First-principles data

Calculations on the (101) surface plane of N1 Zr2 (I4$_1$/amd, No. 141) (8.1 Å film) with BEEF-vdW (remark: doubtful: it includes the strain energy of another functional's geometry) yield a γ$_{surf}$ of 2.2 J/m^2.
Calculations on the (100) surface plane of As2 Ba1 Nb1 Rh1 (I$\bar{4}$m2, No. 119) (8.2 Å film) with r²SCAN yield a γ$_{surf}$ of 1.2 J/m^2.
With MACE-MPA-0 (machine-learned potential), we obtain for the (100) surface of CrB-type YGe (Cmcm) (8.5 Å film) a γ$_{surf}$ of 1.4 J/m^2.
With PBEsol+D3, we obtain for the (100) surface of RbLiBr2 (Immm) (8.5 Å film) (remark: doubtful: it includes the strain energy of another functional's geometry) a γ$_{surf}$ of 0.3 J/m^2.
Calculations on the (11$\bar{2}$0) surface plane of Li1 N3 (R$\bar{3}$m, No. 166) (8.1 Å film) with WC (remark: doubtful: it includes the strain energy of another functional's geometry) yield a γ$_{surf}$ of 0.3 J/m^2.
Calculations on the (100) surface of ZrAu3 (Pmmn) (7.2 Å film) with PBEsol yield a γ$_{surf}$ of 1.5 J/m^2.
Calculations on the (10$\bar{1}$0) surface plane of In1 Pd1 Sr1 (P$\bar{6}$2m, No. 189) (13.0 Å film) with HSE06 (remark: doubtful: it includes the strain energy of another functional's geometry) yield a γ$_{surf}$ of 0.7 J/m^2.
With r²SCAN, we obtain for the (11$\bar{2}$0) surface plane of Rb1 Sc1 Te2 (P6$_3$/mmc, No. 194) (10.6 Å film) a γ$_{surf}$ of 0.4 J/m^2.
Calculations on the (110) surface plane of Mn1 Rh2 Sc1 (Fm$\bar{3}$m, No. 225) (8.7 Å film) with HSE06 (remark: doubtful: it includes the strain energy of another functional's geometry) yield a γ$_{surf}$ of 1.8 J/m^2.
With TM, we obtain for the (110) surface of MgZrPdZn (F-43m) (18.3 Å film) (remark: doubtful: it includes the strain energy of another functional's geometry) a γ$_{surf}$ of 1.7 J/m^2.
Calculations on the (100) surface plane of Ag1 F1 Pb1 Se1 (P4/nmm, No. 129) (4.1 Å film) with r²SCAN yield a γ$_{surf}$ of 0.4 J/m^2.
Calculations on the (100) surface plane of Ga2 Hf1 Y2 (P4/mbm, No. 127) (10.9 Å film) with HSE06 (remark: doubtful: it includes the strain energy of another functional's geometry) yield a γ$_{surf}$ of 1.7 J/m^2.
With HSE06, we obtain for the (11$\bar{2}$0) surface plane of C2 N2 Ta1 Ti3 (R$\bar{3}$m, No. 166) (6.1 Å film) (remark: doubtful: it includes the strain energy of another functional's geometry) a γ$_{surf}$ of 3.4 J/m^2.
Calculations on the (001) surface of TiTaB3 (Cmcm) (10.7 Å film) with optB88-vdW (remark: doubtful: it includes the strain energy of another functional's geometry) yield a γ$_{surf}$ of 3.9 J/m^2.
Calculations on the (010) surface of SrCuBiS3 (P21/m) (3.9 Å film) with PBEsol yield a γ$_{surf}$ of 0.5 J/m^2.
Calculations on the (100) surface plane of Mo1 Si1 Ta1 (Pnma, No. 62) (10.2 Å film) with vdW-DF2 yield a γ$_{surf}$ of 2.4 J/m^2.